At the r2SCAN+rVV10 level, the reaction Si4H10(g) → Si2H5* + Si2H5* (dissociative adsorption) at the two atoms of one dimer (bare Si and bare Si) on otherwise H-covered Si(001) with a (2×1) reconstruction (2.36 nm² cell) (remark: not checked against measurements) shows an adsorption energy before reaction (negative if bound) of -0.74 eV and a reaction energy relative to the separated reactants of -2.83 eV.